1. amorphous SiO2 with 4.1 OH/nm², reaction [C4H12NSi]* + CoCp(CO)2 → [C4H12NSi]Co(C5H5)(CO)* + CO (CoCp(CO)2 = dicarbonyl(cyclopentadienyl)cobalt) at a full inhibitor layer of bis(dimethylamino)dimethylsilane (bound by SiMe2(NMe2)2 + H* → SiC4H12N* + C2H7N; 2.1 per nm²), less one molecule per cell,, lateral cell area: 1.45 nm²: r2SCAN+rVV10 (remark: not checked against measurements; one patch of a glass that a learned potential made; the reference layer relaxed to a lower form; the slab has a lower form) transition-state energy referenced to the reactants at infinite separation 1.25 eV, activation barrier relative to the adsorbed state 1.92 eV, reaction energy to the adsorbed products, relative to the separated reactants 1.14 eV, overall reaction energy, separated reactants to separated products 1.31 eV
2. bare TiN(100) slab, reaction [C4H9S]* + InCp → C5H5* + [C4H9S]In (InCp = (cyclopentadienyl)indium) at a full inhibitor layer of butanethiol (bound by BuSH → C4H9S* + ½ H2; 5.6 per nm²), lateral cell area: 1.78 nm²: optB88-vdW//r2SCAN+rVV10 (remark: not checked against measurements; from a constrained structure, not a true saddle; the reference layer relaxed to a lower form) transition-state energy referenced to the reactants at infinite separation 3.38 eV, activation barrier relative to the adsorbed state 3.73 eV
3. clean Cu(111), reaction Ru(EtCp)2 → Ru(EtCp)* + EtCp* (Ru(EtCp)2 = bis(ethylcyclopentadienyl)ruthenium) at a full inhibitor layer of 1,2-ethanedithiol (bound by ethanedithiol → C2H5S2* + ½ H2; 6.1 per nm²), lateral cell area: 1.48 nm²: optB88-vdW//r2SCAN+rVV10 (remark: not checked against measurements; a surface atom is drawn up, over an unknown barrier; from a constrained structure, not a true saddle) transition-state energy referenced to the reactants at infinite separation 1.84 eV, activation barrier relative to the adsorbed state 2.72 eV
4. clean Ru(0001), reaction [C4H7O2]* + Ru(tmm)(CO)3 → [C4H7O2]Ru(tmm)(CO)2* + CO (Ru(tmm)(CO)3 = tricarbonyl(trimethylenemethane)ruthenium) at a full inhibitor layer of butanoic acid (bound by nPrCOOH → C4H7O2* + ½ H2; 6.3 per nm²), less one molecule per cell,, lateral cell area: 1.57 nm²: r2SCAN+rVV10 (remark: not checked against measurements; from a constrained structure, not a true saddle) transition-state energy referenced to the reactants at infinite separation 4.98 eV, activation barrier relative to the adsorbed state 5.36 eV
5. hydroxylated monoclinic ZrO2(-111), with 4.5 bridging OH per nm², reaction Ru(acac)2(CO)2 → RuC12H14O6* (in which its C bonds to the surface's O; Ru(acac)2(CO)2 = bis(acetylacetonato)dicarbonylruthenium), 1.33 nm² cell: rev-vdW-DF2//r2SCAN+rVV10 (remark: r2SCAN+rVV10 missed its lab check on barriers; the saddle may be that of another motion) transition-state energy referenced to the reactants at infinite separation 1.07 eV
6. clean W(110), reaction Mo(PhEt)2 → C16H19Mo* + H* (by C-H scission; Mo(PhEt)2 = bis(ethylbenzene)molybdenum) at a full inhibitor layer of aniline (bound by aniline → C6H6N* + ½ H2; 2.7 per nm²), less one molecule per cell,, lateral cell area: 1.48 nm²: optB88-vdW//r2SCAN+rVV10 (remark: not checked against measurements; a structure isn't fully relaxed) transition-state energy referenced to the reactants at infinite separation -0.56 eV, ΔETS = ETS(with inhibitor) − ETS(without inhibitor), best site on each surface 2.32 eV, reaction energy to the adsorbed products, relative to the separated reactants -1.54 eV
7. amorphous Al2O3 with 7.2 OH per nm², reaction [C6H6N]* + GaCl3 → Cl* + [C6H6N]GaCl2 at a full inhibitor layer of aniline (bound by aniline + OH* → C6H6N* + H2O; 4.5 per nm²), 1.11 nm² cell: r2SCAN+rVV10 (remark: not checked against measurements; an unconfirmed saddle; one patch of a glass that a learned potential made; the slab has a lower form) transition-state energy referenced to the reactants at infinite separation 1.08 eV, activation barrier relative to the adsorbed state 1.73 eV
8. (-111) facet of monoclinic HfO2 bearing 2.3 terminal and 2.3 bridging hydroxyl (OH) groups per square nanometer, reaction O-H* + Ru(EtCp)2 → O-Ru(EtCp)* + EtCpH (Ru(EtCp)2 = bis(ethylcyclopentadienyl)ruthenium) at a full inhibitor layer of (dimethylamino)trimethylsilane (bound by SiMe3(NMe2) + H* → SiC3H9* + C2H7N; 3.1 per nm²), less one molecule per cell,, lateral cell area: 1.31 nm²: ωB97M-V//r2SCAN+rVV10 (remark: not checked against measurements; the reference layer relaxed to a lower form) transition-state energy referenced to the reactants at infinite separation 1.58 eV, activation barrier relative to the adsorbed state 2.50 eV, ΔETS = ETS(with inhibitor) − ETS(without inhibitor), best site on each surface 0.30 eV, reaction energy to the adsorbed products, relative to the separated reactants 1.54 eV, overall reaction energy, separated reactants to separated products 2.10 eV